At the DFT-HSE06 level, an yttrium–titanium defect pair (Y_Al–Ti_Al) in wurtzite AlN [P63mc] (lowest-energy structure taken separately for each charge) (remark: not checked against measurements) shows a ΔE^f (q = 0, hydrostatic, ΔV/V0 = -1.5%) of 334 meV, a ΔE^f (q = 0, hydrostatic, ΔV/V0 = +1.5%) of -326 meV, a change in defect formation energy at -2% biaxial strain in the (001) plane for charge state 0 of 908 meV, a change in defect formation energy at +2% biaxial strain in the (001) plane for charge state 0 of -928 meV, a ΔE_form (-1% strain, uniaxial stress ∥ [100], q = 0, most stable orientation) of 154 meV and a ΔE_form (+1% strain, uniaxial stress ∥ [100], q = 0, most stable orientation) of -180 meV.